Calculated properties

Calculations on a (110) slab of stannite Cu2BeSnS4 with DFT (r2SCAN) (remark: may be polar) yield a specific surface energy of 0.55 J/m^2. Calculations on a (110) slab of Cs [Im-3m] with r²SCAN+rVV10 yield a specific surface energy of 0.09 J/m^2. Calculations on a (201) slab of Sc2TiIr5B2 [P4/mbm] with DFT (r2SCAN) yield a specific surface energy of 2.37 J/m^2. Calculations on the (10-11) surface of SrZn2As2 [P-3m1] with DFT (r2SCAN) yield a specific surface energy of 0.43 J/m^2. With DFT (r2SCAN), we obtain for the (100) surface of TaVC [P2/m] a specific surface energy of 2.93 J/m^2. With DFT (r2SCAN), we obtain for a (001) slab of La3Si2O7Cl3 [P21] a specific surface energy of 0.65 J/m^2. With r²SCAN+U+rVV10, we obtain for a (021) slab of NiPt3O6 [Cmmm] a specific surface energy of 1.65 J/m^2. Calculations on the (101) surface of UPtZn [Pnma] with DFT (r2SCAN) yield a specific surface energy of 1.27 J/m^2. Calculations on a (02-21) slab of Pd20Te7 [R-3] with r²SCAN+rVV10 yield a specific surface energy of 1.19 J/m^2. Calculations on a (100) slab of Sc5Ge4 [Pnma] with DFT (r2SCAN) yield a specific surface energy of 1.36 J/m^2. With DFT (r2SCAN), we obtain for a (120) slab of NiPd3S4 [P42/m] (non-spin-polarized) (remark: may be polar) a specific surface energy of 0.96 J/m^2. Calculations on a (10-12) slab of Ti3V2Si3 [P63/mcm] with DFT (r2SCAN) yield a specific surface energy of 2.39 J/m^2. Calculations on a (11-20) slab of FeCo3Ni3 [R3] with DFT (r2SCAN) yield a specific surface energy of 2.62 J/m^2. Calculations on a (011) slab of HoNi5Zn7 [Imm2] (non-spin-polarized) with DFT (r2SCAN) yield a specific surface energy of 1.56 J/m^2. With DFT (r2SCAN), we obtain for a (102) slab of LaNiCuSi2 [I-4m2] (non-spin-polarized) a specific surface energy of 1.39 J/m^2. Calculations on the (11-20) surface of La2Hg3O6 [R-3c] with DFT (r2SCAN) yield a specific surface energy of 0.47 J/m^2. Calculations on a (201) slab of Ta7Mo5 [Cmmm] with DFT (r2SCAN) yield a specific surface energy of 2.82 J/m^2. Calculations on a (101) slab of Mg4Cd11SnTe16 [I-42m] with DFT (r2SCAN) yield a specific surface energy of 0.24 J/m^2. Calculations on a (110) slab of CaCo2Si3 [Cmcm] (non-spin-polarized) with DFT (r2SCAN) yield a specific surface energy of 1.52 J/m^2. With DFT (r2SCAN), we obtain for a (110) slab of Hf6Rh7Ga16 [Fm-3m] a specific surface energy of 1.48 J/m^2. With r²SCAN+rVV10, we obtain for a (130) slab of CsDyCdTe3 [Cmcm] a specific surface energy of 0.39 J/m^2. Calculations on the (112) surface of Zr2CuSi2 [C2/m] with r²SCAN+rVV10 yield a specific surface energy of 2.14 J/m^2. Calculations on a (101) slab of Sb2Se2S [Pnma] with r²SCAN+rVV10 yield a specific surface energy of 0.25 J/m^2. With DFT (r2SCAN), we obtain for the (210) surface of MgCu2 [Fd-3m] a specific surface energy of 1.48 J/m^2.